First-principles data

Na3Ca3AsSb2 in P-62m, #189 / MS1 / conduction-band effective mass 0.51 m0
L12 NiAu3 in Pm-3m / HSE06 (remark: without LO-TO splitting) / highest phonon wavenumber at q = 0 (without LO–TO splitting) 167 cm^-1
BaMgTe2 in R3m, #160 / HSE06 / calculated direct band gap 2.356 eV / directionally averaged hole effective mass (harmonic mean) 0.304 m0
SnGe3Te4 in Pm-3m / r2SCAN / Γ-point frequency of the computational cell's topmost phonon branch 112.5 cm^-1
In4N2PAs in Pm, #6, +6.75% [010]/[001] shear strain / PBEsol (remark: without LO-TO splitting) / highest phonon wavenumber at q = 0 (without LO–TO splitting) 492 cm^-1
ScHfP2 in I4_1/amd, #141 / r2SCAN / room-temperature resistivity 19.2 μΩ·cm
LaSrMgIn in F-43m, #216 / PBEsol / density of states within about 0.2 eV of the Fermi energy 0.699 states/eV per atom / average band velocity magnitude at E_F 3.026 10⁵ m/s / Hill-averaged shear modulus G_H 21.28 GPa / E_VRH 53.26 GPa / elastic tensor component C11 49.91 GPa / elastic tensor component C12 28.66 GPa
Au3TaSSe3 in R3m / PET-MAD-S 1.6+D3(BJ) (machine-learned potential) / ΔE_f -0.35 eV/atom
Zr2Zn2GaSn in P-6m2, #187 / optPBE-vdW / ΔE_f -0.33 eV/atom
TiNbCo10 in C2/m, #12 / LDA (remark: doubtful: it includes the strain energy of another functional's geometry) / enthalpy of mixing ΔH_mix from the Cmmm end members TiCo5 and NbCo5 -0.053 meV/atom
ordered WSe1.5Te0.5 in P3m1, #156 / rVV10 / mean atomic volume 22.6 A^3/atom
YZn2Ga2 in I4/mmm, #139 / AM05 / calculated band gap 0.00 eV